Formula & Symmetry & Functional & Result \\
\hline
BaCa2Ti2H14 & I4/mmm & r2SCAN shifted to the HSE06 gap & static index of refraction (electronic only) 2.18; ε_inf 4.75; RI at 589 nm 2.29; double refraction at long wavelengths 0.227; birefringence at a wavelength of 589 nm 0.326; direct-transition absorption onset at α = 1 × 10⁴ cm⁻¹ 3.30 eV \\
C7H8N2O3S & P-1 & r2SCAN+rVV10 shifted to the HSE06 gap & static index of refraction (electronic only) 1.85; ε_inf 3.42; RI at 589 nm 1.93; double refraction at long wavelengths 0.561; birefringence at a wavelength of 589 nm 0.684; νd 13 \\
RaTa2O6 & Pbam & r2SCAN shifted to the HSE06 gap & static index of refraction (electronic only) 2.07; ε_inf 4.29; RI at 589 nm 2.12; double refraction at long wavelengths 0.102; birefringence at a wavelength of 589 nm 0.121; νd 32 \\
CaAgSbTe3 & P21/m & r2SCAN shifted to the HSE06 gap + SOC & static index of refraction (electronic only) 3.87; ε_inf 15.0; RI at 589 nm 4.98; double refraction at long wavelengths 0.272; birefringence at a wavelength of 589 nm 0.893; direct-transition absorption onset at α = 1 × 10⁴ cm⁻¹ 1.14 eV \\